{"formula": "La3MgZn", "sg": "Cmcm", "xc": "r²SCAN", "K0 [GPa]": 34}
{"formula": "VFeRh2", "sg": "P4/mmm", "xc": "r²SCAN", "K0 [GPa]": 215}
{"formula": "ZnCoON", "sg": "P4/nmm", "xc": "r²SCAN", "K0 [GPa]": 156}
{"formula": "AuCu3-type LaTl3", "xc": "r²SCAN", "K0 [GPa]": 50}
{"formula": "C24H18Cl4N2O8", "sg": "P-1", "xc": "r2SCAN+rVV10", "K0 [GPa]": 18}
{"formula": "LaAuAl", "sg": "Imm2", "xc": "r²SCAN", "K0 [GPa]": 75}
{"formula": "Ag4AuF", "sg": "P4/mmm", "xc": "r²SCAN", "K0 [GPa]": 111}
{"formula": "Y2O2(SeO4)", "sg": "I41/acd", "xc": "r²SCAN", "K0 [GPa]": 126}
{"formula": "Pd7InBi2P2", "sg": "I4/mmm", "xc": "r²SCAN", "K0 [GPa]": 116}
{"formula": "Y4AgS2", "sg": "Cmcm", "xc": "r²SCAN", "K0 [GPa]": 76}
{"formula": "Zr2PdSi2", "sg": "C2/m", "xc": "r²SCAN", "K0 [GPa]": 161}
{"formula": "ordered Mg0.25Hg0.75S", "sg": "P-43m", "xc": "r2SCAN+rVV10", "K0 [GPa]": 61}
{"formula": "Ta3W", "sg": "Cmcm", "xc": "r²SCAN", "K0 [GPa]": 227}
{"formula": "chromium difluoride (CrF2)", "sg": "P21/c", "xc": "r2SCAN+U", "K0 [GPa]": 66}
{"formula": "CaIrPtGe2", "sg": "P4/nmm", "xc": "r²SCAN", "K0 [GPa]": 135}
{"formula": "FrSrAs", "sg": "P4/nmm", "xc": "r2SCAN+rVV10", "K0 [GPa]": 20}
{"formula": "Cu2Ti5S10", "sg": "P-1", "xc": "r²SCAN", "K0 [GPa]": 73}
{"formula": "LiCaNiF6", "sg": "P-31c", "xc": "r2SCAN+U", "K0 [GPa]": 71}
{"formula": "Ni2IrB", "sg": "Cmcm", "xc": "r²SCAN", "K0 [GPa]": 274}
{"formula": "InGaCr2O6", "sg": "R3", "xc": "r2SCAN+U", "K0 [GPa]": 217}
{"formula": "V4Ir5Zn", "sg": "P4/mmm", "xc": "r²SCAN", "K0 [GPa]": 259}
{"formula": "Ba2NiAs2", "sg": "C2/m", "xc": "r2SCAN+rVV10", "K0 [GPa]": 51}
{"formula": "YMgIr4", "sg": "F-43m", "xc": "r²SCAN", "K0 [GPa]": 211}
{"formula": "Rb2MoAs2O9", "sg": "P-1", "xc": "r²SCAN", "K0 [GPa]": 28}
{"formula": "TaBe12", "sg": "I4/mmm", "xc": "r²SCAN", "K0 [GPa]": 140}
{"formula": "C9H4FeN2O4", "sg": "P21/c", "xc": "r2SCAN+rVV10", "K0 [GPa]": 35}
{"formula": "KNaMnSi4O10", "sg": "P-1", "xc": "r2SCAN+U", "K0 [GPa]": 51}
{"formula": "Hf2Ni2InBi", "sg": "I-42d", "xc": "r²SCAN", "K0 [GPa]": 127}
{"formula": "Sr3LaIn2", "sg": "Pmc21", "xc": "r²SCAN", "K0 [GPa]": 25}
{"formula": "Y5NiAu4", "sg": "P4/mmm", "xc": "r²SCAN", "K0 [GPa]": 94}
{"formula": "La4SiAsSe2", "sg": "P2/m", "xc": "r2SCAN+rVV10", "K0 [GPa]": 69}
{"formula": "LiAg3Ru2O6", "sg": "C2/m", "xc": "r²SCAN", "K0 [GPa]": 122}